Calculated properties

IrCl(CO)3 + CH3OH → Ir(CH3O)(CO)3 + HCl (gas-phase protonolysis) was studied in collision-limit rate theory on PW6B95-D3(BJ)//ωB97X-D3(BJ) (remark: the same calculation in ωB97M-V missed its lab check on rates; no saddle was found, and the real rate may be far lower), where its log10 k∞ at 100 °C (upper limit, k∞ in cm³ molecule⁻¹ s⁻¹) equals -23.0, its log10 k∞ at 200 °C (upper limit, k∞ in cm³ molecule⁻¹ s⁻¹) equals -20.3, its log10 k∞ at 300 °C (upper limit, k∞ in cm³ molecule⁻¹ s⁻¹) equals -18.4 and its log10 k∞ at 400 °C (upper limit, k∞ in cm³ molecule⁻¹ s⁻¹) equals -17.2. One Ne atom in organosilicate glass (SiCOH) in porous form (methyl:Si = 2:3, cell formula Si27C18O45H54) was studied in transition-state theory on rev-vdW-DF2 on r²SCAN+rVV10 geometries (remark: not checked against measurements; the glass is a bond-switching model; may be far too high, as there is hardly a barrier; uncertain by an order of magnitude or more; a real film may be far more permeable; in some cells what the saddle joins is unconfirmed, or a lower path may be missing, or the top is approximate, as no saddle converged), where its lg P at 25 °C (permeability P in mol/(m·s·Pa), dilute permeant, median over 5 cells) equals -11.6, its lg P at 200 °C (permeability P in mol/(m·s·Pa), dilute permeant, median over 5 cells) equals -11.8 and its lg P at 400 °C (permeability P in mol/(m·s·Pa), dilute permeant, median over 5 cells) equals -11.8. Within LAK on r²SCAN geometries, an O atom (neighbours Zn at 2.02 Å (which has 4 O), Zn at 2.03 Å (4 O), In at 2.08 Å (4 O), In at 2.29 Å (6 O); 5.34 Å from the defect) at an O vacancy (charge +1; the missing O was bonded to 2 In and 2 Zn; nearest metals Zn at 2.1 Å, Zn at 2.2 Å, In at 2.3 Å, In at 2.6 Å and Zn at 3.3 Å) in amorphous In-Zn oxide (In:Zn = 1:2) (remark: a learned potential made the glass; it may ionize in a larger cell; this form is never the stable one in HSE06) is found to have a spin-up minus spin-down s-electron count in the atomic PAW sphere of 0.004 electrons and a spin-up minus spin-down p occupancy of the atom's PAW sphere of 0.053 electrons. Within r2SCAN, an In atom (bonded to 5 O at 2.12 to 2.24 Å) in amorphous In-Zn oxide (In:Zn = 1:5) (defect-free, quenched sample 1) (remark: such values missed their lab check, which had only other elements; a learned potential made the glass) is found to have a ¹¹⁵In quadrupole coupling C_Q (eQV_zz/h) of -154 MHz and a η (EFG) of 0.22. A Zn atom (bonded to 4 O; 3.26 Å from the defect) at interstitial H (charge -1; as H on metal; nearest metals Ga at 1.6 Å, Ga at 2.1 Å, Zn at 3.3 Å, In at 3.3 Å and Ga at 3.3 Å) in InGaZnO4 with an amorphous structure was studied in r2SCAN (remark: not checked against measurements; a learned potential made the glass; usually not the lowest form at this charge; without the cell's charged background, about 0.2 eV higher per unit of positive charge; with the core hole its sign may differ), where its ΔEB(Zn 1s, initial state) with respect to the pristine-film Zn average equals -0.29 eV and its initial-state Zn 1s core-level binding energy shift relative to the same atom in the defect-free structure equals -0.04 eV. breakdown of Al(CH2CHCH2)I2 already adsorbed on Al/Co-terminated CoAl(110) into AlI2* and CH2CHCH2* was studied in harmonic transition-state theory on rev-vdW-DF2 (remark: this method missed its lab check on barriers; an adsorbate has partly split; close to its periodic image, so may depend on the cell's size; only an estimate, as no saddle converged), where its lg(k_fwd/s⁻¹) at 200 °C equals 6.4, its lg(k_fwd/s⁻¹) at 300 °C equals 7.7 and its lg(k_fwd/s⁻¹) at 400 °C equals 8.5. the HfN/o-Hf0.5Zr0.5O2/HfN stack in short circuit ((001)-oriented Pca2_1 film, Hf-terminated (111) electrodes) (8 cation planes thick, ordered alloy, rock-salt HfN strained to fit the film, abrupt single-domain model, polarization counted from cubic fluorite, at the interface that the polarization points away from) was studied in r²SCAN+rVV10 (remark: not checked against measurements; the electrode is strained by up to 5.3%; the film became distorted at an interface), where its areal density of contacts between oxygen in the film and hafnium in the electrode equals 22.7 per nm², its min. contact length (film O to electrode Hf) equals 2.18 angstrom, its average contact length d_avg from oxygen in the film to hafnium in the electrode equals 2.25 angstrom, its Hf–Hf contact density across the film/electrode interface equals 12.6 per nm², its shortest contact length between film Hf and electrode Hf atoms equals 3.03 angstrom and its mean interatomic distance for film–electrode Hf···Hf contacts equals 3.51 angstrom. Within harmonic transition-state theory on r²SCAN+rVV10//rev-vdW-DF2, the reaction Ru(cymene)(chd)* → Ru(cyclo[C(C(CH3)2)CHCHC(CH3)CHCH])(chd)* + H* on Ru(0001) precovered with 10.1 H per nm² (1.59 nm² cell, chd: 1,3-cyclohexadiene, cymene: p-cymene) (remark: the same calculation in rev-vdW-DF2 missed its lab check on clean surfaces' barriers; the search may have missed a lower arrangement of the layer; may be too fast, as any rise to the separated fragments isn't counted) is found to have a lg(k_fwd/s⁻¹) at 200 °C of 10.6, a lg(k_fwd/s⁻¹) at 300 °C of 11.0 and a lg(k_fwd/s⁻¹) at 400 °C of 11.3. the gas-phase reaction Pt(CO)3(SMe2) → Pt(CO)2(SMe2) + CO was studied in ωB97M-V//PBE0-D3(BJ) (remark: not checked against measurements), where its DH_298 (bond dissociation enthalpy) equals 52.6 kJ mol⁻¹, its Gibbs free energy of reaction at 298 K and 1 bar equals 10 kJ mol⁻¹, its Gibbs free energy of reaction at 500 K and 1 bar equals -20 kJ mol⁻¹ and its Gibbs free energy of reaction at 700 K and 1 bar equals -50 kJ mol⁻¹. Rh_Al in corundum (Al2O3) (charge 0, atom: O with 3 Al at 1.85 to 2.01 Å and 1 Rh at 2.02 Å, 2.0 Å from the defect) was studied in r2SCAN, where its ground-state Bader charge of O equals -1.48 e and its change in O Bader charge relative to the perfect crystal equals 0.19 e. Within HSE06, Au_i in CuAu-ordered AlGaAs2 (alloy with an ordered atomic arrangement) (remark: a lower state may be missing; this method missed its lab check) is found to have a q_max (stable charge states) of 1 e and a lowest stable charge state of -1 e. an intermediate of the gas-phase addition MoO2Br2 + BH3 → MoH(O)(BH2O)Br2 (singlet, with both the old and the new bonds) was studied in ωB97M-V//ωB97X-D3(BJ) (remark: not checked against measurements), where its enthalpy change from the free reactants at 298 K equals -74.2 kJ mol⁻¹.